| crystal | symmetry | case | theory | remark | result | experiment |
|---|---|---|---|---|---|---|
| In2NSb | P-4m2, no. 115 | - | PW91 | doubtful | electronic density of states near the Fermi level (within about 0.2 eV) 0.389 states/eV per atom | - |
| Ta2Nb2AsP3 | Pmm2, no. 25 | [100] axis strained uniaxially by -2.4% | r2SCAN+rVV10 | doubtful: the k-mesh, or the interpolation on it, may be too coarse | electronic density of states near the Fermi level (within about 0.2 eV) 0.108 states/eV per atom | - |
| AlBNSb | P3m1, no. 156 | - | DFT (LDA) | doubtful | electronic density of states near the Fermi level (within about 0.2 eV) 0.210 states/eV per atom | - |
| TaRhCo2 | P4/mmm, no. 123 | -0.75% (100) biaxial strain | r2SCAN+rVV10 | - | electronic density of states near the Fermi level (within about 0.2 eV) 0.660 states/eV per atom; avg. Fermi velocity v_F 3.487 10⁵ m/s | - |
| InGaSeTe | P4mm, no. 99 | - | optB86b-vdW | doubtful: the k-mesh, or the interpolation on it, may be too coarse | electronic density of states near the Fermi level (within about 0.2 eV) 0.438 states/eV per atom | - |
| MnCu3 | Pm-3m, no. 221 | - | DFT-PBE | not the ground state | electronic density of states near the Fermi level (within about 0.2 eV) 0.670 states/eV per atom; spin polarisation in the vicinity of the Fermi level -59.16 %; G_VRH 47.35 GPa; Hill Young's modulus E_H 125.9 GPa; C11 153.2 GPa; C12 107.8 GPa | - |
| elemental bismuth-II | - | - | DFT (r2SCAN) | - | electronic density of states near the Fermi level (within about 0.2 eV) 0.515 states/eV per atom | - |
| rhodium diselenide | P-3m1, no. 164 | - | DFT (LDA) | - | electronic density of states near the Fermi level (within about 0.2 eV) 0.623 states/eV per atom; avg. Fermi velocity v_F 5.046 10⁵ m/s | - |
| Mn2NiAuSb2 | R3m, no. 160 | -0.5% (0001) biaxial strain | DFT-PBE | - | electronic density of states near the Fermi level (within about 0.2 eV) 0.250 states/eV per atom; spin polarisation in the vicinity of the Fermi level 42.86 %; maximum atom-resolved spin moment 4.043 μ_B; strain energy per atom 0.480 meV atom⁻¹; mean in-plane normal stress in the tension-positive convention -0.705 GPa | - |
| dinickel silicide | Fm-3m, no. 225 | - | DFT (r2SCAN) | - | electronic density of states near the Fermi level (within about 0.2 eV) 0.664 states/eV per atom; avg. Fermi velocity v_F 4.421 10⁵ m/s | - |
| HfNbN2 | P-6m2, no. 187 | - | DFT-PBE | - | electronic density of states near the Fermi level (within about 0.2 eV) 0.348 states/eV per atom; avg. Fermi velocity v_F 4.543 10⁵ m/s | - |
| Ti6GaAs | P-6m2 | +2% biaxial strain in the (0001) plane, other dimensions held | DFT (LDA) | - | electronic density of states near the Fermi level (within about 0.2 eV) 0.951 states/eV per atom | - |
| titanium(III) nitride | Fm-3m, no. 225 | at the lattice parameters of ZrN | DFT-PBEsol | - | electronic density of states near the Fermi level (within about 0.2 eV) 0.578 states/eV per atom; avg. Fermi velocity v_F 5.529 10⁵ m/s; G_VRH 87.05 GPa; Hill Young's modulus E_H 196.3 GPa; C11 153.3 GPa; C12 55.20 GPa | unstrained TiN (NaCl type, Fm-3m): Young's modulus = 390 GPa; unstrained TiN (cubic, Fm-3m): shear modulus = 192 GPa |
| MnS2 | Pnnm | - | DFT-PBEsol | - | electronic density of states near the Fermi level (within about 0.2 eV) 0.270 states/eV per atom; maximum atom-resolved spin moment 1.102 μ_B | MnS2 (Pa-3): ordered moment = 5 μB (for Mn, 4.2 K) |
| WC-type MoN | P-6m2 | -1% biaxial strain in the (10-10) plane | DFT-PBEsol | - | electronic density of states near the Fermi level (within about 0.2 eV) 0.517 states/eV per atom; avg. Fermi velocity v_F 6.512 10⁵ m/s; strain energy per atom 5.095 meV atom⁻¹; mean in-plane normal stress in the tension-positive convention -8.366 GPa | - |
| SnWTe4 | P-6m2, no. 187 | +3% (0001) biaxial strain, out-of-plane dimension fixed | DFT (LDA) | - | electronic density of states near the Fermi level (within about 0.2 eV) 0.393 states/eV per atom | - |